Computed values

| formula | symmetry | system | functional | remark | result |
|---|---|---|---|---|---|
| AuAl2 (purple plague) | Fm-3m, #225 | V_Au–S complex, sulfur with 8 Al in its first coordination shell | PBEsol on rescaled r²SCAN geometries | not checked against measurements; the lowest interstitial has a host atom off its site, which may take a high barrier to reach; in the undisturbed crystal it would dissolve less, bind to vacancies more strongly and perhaps move faster | ZPE-uncorrected E_bind(S_i–vacancy) with attraction taken as positive 3.08 eV; S–vacancy binding energy (relative to interstitial S, positive for attraction, with r2SCAN ZPE correction) 3.10 eV |
| monoclinic ZrO2 | P21/c | Ge on Zr's site next to Ta on Zr's site, charge 0, spin 1/2, about C1 symmetry, nucleus: O with 3 Zr at 2.09 to 2.18 Å, 2.54 Å from the atom with the most spin | hybrid DFT (HSE06) | this charge is never the stable one | oxygen-17 hyperfine interaction tensor eigenvalue closest to zero -32.1 MHz; ¹⁷O principal hyperfine coupling constant (middle by magnitude) -32.2 MHz; ¹⁷O A-tensor eigenvalue of largest magnitude -48.7 MHz; A_iso^core(¹⁷O) 3.85 MHz |
| α-Al2O3 | R-3c | C on O's site next to Hf on Al's site, in its lowest form at each charge | DD-r²SCAN | not checked against measurements | E(+/0) - E_VBM 3.81 eV; pressure coefficient of ε(+1/0) − E_V 3 meV/GPa; pressure coefficient of the (+1/0) transition level relative to the conduction band, as depth below the CBM 47 meV/GPa |
| reaction Al(CH3)2Cl* → Al(CH3)Cl* + CH3* on Al-terminated γ-TiAl(110) precovered with 3.7 CH3CH(CH3)O per nm² | - | supercell area of 1.37 nm² | r²SCAN+rVV10//rev-vdW-DF2 | the same calculation in rev-vdW-DF2 missed its lab check on clean surfaces' barriers; the layer rearranges into a higher form than its reference, and a lower one may exist; the search may have missed a lower arrangement of the layer; any barrier to entering the layer is left out; no saddle, as the path falls straight to the products; the slab's lower magnetic state isn't used | barrier along the proposed path, relative to the gas-phase reactant -0.48 eV |
| acetic acid adsorbed on fluorinated bixbyite In2O3(111), with 10.1 F per nm² | - | molecular adsorbate, areal density 0.56 nm⁻² | HSE06-D3//r²SCAN+rVV10 | not checked against measurements; one of several forms of this termination | E_ads (negative for stable adsorption) -1.54 eV |
| glassy SrTiO3 | - | reaction Ti-O + H2 → Ti-H + H-O of one molecule with one Ti-O bond, Ti–O scission at a site chosen as representative, 1.99 Å bond, target Ti bound to 5 O, leaving-group O shared by 2 Ti and 2 Sr at 86°, 97° and 101° to the cleaved bond | r²SCAN on r²SCAN+rVV10 geometries | the same calculation in r2SCAN+rVV10 missed its lab check on reaction energies; a learned potential made the glass; other bonds change too; the search is unsure in glasses with a metal; reducing the cations instead may be far more favourable | E(product) − E(empty glass) − E(free molecule) 1.33 eV |
| amorphous oxide with a metal composition of In:Ga:Zn = 3:2:1 | - | O atom (bonded to 1 In, 1 Ga and 2 Zn at 1.90 to 2.11 Å), pristine structure from quench run 6 | r²SCAN with semicore states | such values missed their lab check; a learned potential made the glass | oxygen-17 quadrupolar coupling C_Q 2.62 MHz |
| H-covered Si0.5Ge0.5(100) surface (2×1, 1 H on each dimer atom) | - | etch step (*Ge)(*Si)(*SiH)GeF + HF(g) → (*Ge)(*Si)GeF2 + *SiH2 (HF breaking the Ge-Si dimer bond), at the Ge initially bonded to F (1.77 Å), Si (2.40 Å), Si (2.46 Å) and Ge (2.44 Å), breaking its 2.46 Å bond, 1.22 nm² cell | r²SCAN+rVV10 | its k-points omit Γ, so the gap may be too wide; one random arrangement of the alloy | highest occupied level of the slab relative to the vacuum level before reaction -5.38 eV; slab conduction band minimum (CBM) including surface states, relative to vacuum, before reaction -3.73 eV |
| rutile GeO2 | P42/mnm | Ni on Ge's site, net spin 1 μB at charge -1 and 2 μB at charge -2 | hybrid DFT (HSE06) | such values missed their lab check | relaxation energy in charge state -1, from the equilibrium geometry of charge state -2 1.04 eV; Huang–Rhys factor on the q = -1 potential energy surface, starting from the q = -2 structure 14; effective phonon energy at charge -1, -1/-2 configuration coordinate 68 meV; relaxation energy in charge state -2, from the equilibrium geometry of charge state -1 1.10 eV; Huang–Rhys factor on the q = -2 potential energy surface, starting from the q = -1 structure 15; effective phonon energy at charge -2, -1/-2 configuration coordinate 66 meV |
| Si3N4 on the polar faces of Al0.25Ga0.75N | - | N atom (bonded to 4 Si at 1.73 to 1.97 Å; 3.0 Å from the defect's centre; 4.1 Å into the amorphous Si3N4 from the interface at the N face (000-1) of Al0.25Ga0.75N) at interstitial H (charge -1; 5.4 Å into the amorphous Si3N4 from the interface at the N face (000-1) of Al0.25Ga0.75N) in a stack | HSE06 ΔSCF | atoms' shifts narrowly missed their lab check; one small model of the interface; includes a wider rearrangement of the stack; includes this model's interface dipole | N 1s core-level shift relative to the mean binding energy inside defect-free Al0.25Ga0.75N 1.04 eV |
| C dangling bond (backed by three Si) with added OH near the interface of Al2O3 on 4H-SiC(0001) | - | 1.0 Å into the 4H-SiC from its (000-1) carbon-face interface with Al2O3 (interface 2) | hybrid DFT (HSE06) | one site in one model; shallow levels aren't counted; a lower structure may be missing; includes a wider rearrangement of the stack; involves a charge that breaks a bond of the interface's own; the carrier is trapped on other atoms nearby; its depth differs with its charge | stable charge state q at E_F = E_V (4H-SiC) 0.00 e; thermodynamically stable charge state with the Fermi level at the 4H-SiC CBM -2 e |
| SiO2 on fully strained Si0.75Ge0.25(001) (a_∥ = a_Si) | - | Si dangling bond (backed by two Si and one Ge, a model of the Pb1 centre) with added Br near the interface, distance from interface 1 into the Si0.75Ge0.25: 1.0 Å | DFT (r2SCAN) | one site in one model; shallow levels aren't counted; a lower structure may be missing; its depth differs with its charge | charge state with the lowest formation energy at every Fermi level in the Si0.75Ge0.25 gap 0.00 e |
| InAl3P4 | P-43m | Ti on In's site, an ordered alloy | DFT (r2SCAN) | the spin is unsure | number of unpaired electrons in the +1 charge state 0.0; number of unpaired electrons in the 0 charge state 1; number of unpaired electrons in the -1 charge state 2; local magnetic moment on the Ti atom in charge state 0, within its PAW sphere 0.85 μ_B; local magnetic moment on the Ti atom in charge state -1, within its PAW sphere 1.46 μ_B |
| TaP | I41md | free-standing 2.85 nm thick (001) film, 20 atomic layers, unlike faces with the top one Ta-terminated | RPBE on rescaled r²SCAN geometries | functionals differ widely on its moments | DOS at E_F 0.247 states/(eV atom) |
| amorphous In-Ga-O with In:Ga = 3:1 | - | O atom (neighbours Ga at 1.82 Å (which has 5 O), Ga at 1.96 Å (6 O), In at 2.13 Å (6 O), In at 2.38 Å (6 O)), pristine, quenched model 8, 1 eV broadening, energies calibrated against the measured ZnO peak | LAK with a full core hole on r²SCAN geometries | such values missed their lab check; a learned potential made the glass | oxygen K-edge XAS onset (0.25 Mb cross-section threshold) 532.68 eV; absorption-weighted mean photon energy ⟨E⟩ at the O K edge from 528 to 548 eV 538.85 eV; O K-edge XAS peak position (1st of 3 peaks) 534.6 eV; photon energy of O K-edge absorption peak 2 of 3 537.3 eV; O K-edge photoabsorption peak location (no. 3 of 3) 541.4 eV |
| rutile (titanium dioxide) | - | Ag-for-Ti substitution (Ag_Ti), charge +1, atom: O with 2 Ti at 1.95 to 2.01 Å and 1 Ag at 2.00 Å, 2.0 Å from the defect | DFT (r2SCAN) | metastable, as the same atoms form a lower defect | ground-state Bader charge of O -0.98 e; defect-induced change in the Bader charge on oxygen 0.19 e |